{"formula": "Ti2MoAl", "sg": "#225", "xc": "PET-OMat-S (machine-learned potential)", "volume per atom [Å3/atom]": 16.0}
{"formula": "Ta2TiNb3", "sg": "#166", "xc": "r2SCAN", "volume per atom [Å3/atom]": 18.1}